DFT results

Ag3Sb (Pmmn), Sb-site Si, under +1% of biaxial strain in the (010) plane, 25% Si | GGA-PBEsol | electronic density of states near the Fermi level (within about 0.4 eV) 0.280 states/eV per atom